DFT results

Compound & System & Theory & Remark & Result \\
\hline
diamond-cubic germanium & substitutional arsenic dopant paired with hydrogen in an interstitial position, ground-state configuration in each charge state & hybrid DFT (HSE06) & - & minimum principal component of the elastic dipole tensor for q = 0 (positive = expansive) 1.5 eV; middle principal value of the elastic dipole tensor Pij at q = 0 (positive = expands the crystal) 1.5 eV; elastic dipole tensor, max. principal value (q = 0, > 0 for expansion) 5.4 eV \\
Si(100)-(2×1), with one H on each dimer atom & C atom (in C5H13AlO; bonded to 3 H and C; one of 2 alike) of reacted AlMe2(OiPr) (inserted into a surface Si-Si bond), coverage 0.85 per nm² & HSE06 ΔSCF on r²SCAN+rVV10 geometries & not checked against measurements; other products may be lower & C 1s XPS chemical shift vs. C bonded to 3 H and one C in gaseous Me2Al(OiPr) -0.39 eV \\
polar orthorhombic (Pca21) HfO2 with uncompensated vacancies on 4.69% of the O sites & stress-free, Hf32O61 cell, uniform polarization reversal through the tetragonal structure & DFT (PBEsol) & not checked against measurements & ferroelectric switching energy barrier 74.8 meV per formula unit; energy of the switched state relative to the initial state, with the dopant sites unchanged 0.0 meV per formula unit; spontaneous polarization Ps (half the switched charge along c) 56.5 μC/cm² \\
O2 molecule at an interstitial site in amorphous InGaZnO with an In:Ga:Zn ratio of 3:1:2 & at a site beside a void where it rests at charge 0 as a triplet O2 molecule, with O bonded to In at 2.64 Å, and O bonded to In at 2.53 Å, In at 2.59 Å & HSE06 (relaxed in HSE06) & a learned potential made the glass; not checked against measurements, and a related check on crystals missed; one site in one model & correlation energy U 0.13 eV \\
bare Rh(111) slab & N atom (in C2CoNO3; bonded to O and Co) of reacted Co(CO)3(NO) (split into C2CoNO3 (on Rh) and CO (on Rh)), adsorbed at an areal density of 1.01/nm² & RPBE ΔSCF on r²SCAN+rVV10 geometries & not checked against measurements; other products may be lower & N 1s BE shift (adsorbate-free surface WF added, ref. N bound to O and Co in Co(CO)3(NO) gas) -3.24 eV \\
hydroxylated monoclinic ZrO2(-111) with 4.5×10¹⁴ cm⁻² bridging OH groups & reaction O-Zr(NMe2)3* + H2O → O-Zr(NMe2)2(OH)* + HNMe2 (co-reactant's ligand exchange; following O-H* + Zr(NMe2)4 → O-Zr(NMe2)3* + HNMe2; the grafted Zr is bonded to two O of the surface), 1.33 nm² surface cell & r²SCAN+rVV10 & - & ΔZPE‡ (transition state minus adsorbed state) -0.10 eV; zero-point correction to ETS, with the separated reactants as the zero of energy 0.03 eV; change in the pre-reaction adsorption energy on including ZPE 0.13 eV; change in the reaction energy on including ZPE, for separated reactants going to separated products 0.06 eV \\
bare Mo(110) slab & C atom (in C2H5; bonded to 2 H and C, and to 3 Mo of the surface) of reacted GaEt3 (split into C4H10Ga (on Mo) and C2H5 (on Mo)), adsorbed at an areal density of 0.89/nm² & r²SCAN+rVV10 & other products may be lower & length of the C–H bond 1.12 Å; d(C–C) 1.52 Å; minimum C–Mo bond distance to the substrate 2.26 Å; d_max(C–Mo) to the surface 2.48 Å; perpendicular height above the outermost heavy atom of the adsorbate-free substrate 1.8 Å \\
gas-phase reaction Ti(C5Me5)(OMe)3 → Ti(C5Me5)(OMe)2 + OMe & - & a collision-limit estimate on PBE0-D3(BJ) & not checked against measurements & log10 of an upper bound on the high-pressure rate constant in s⁻¹ at 200 °C -17.6; log10 of an upper bound on the high-pressure rate constant in s⁻¹ at 300 °C -11.1; log10 of an upper bound on the high-pressure rate constant in s⁻¹ at 400 °C -6.6 \\